Simulation summary

[DFT-PBEsol] indium aluminum antimonide (InAl3Sb4) (I-42m), +2% isotropic strain within the (100) plane: mean atomic volume = 31.0 Å3/atom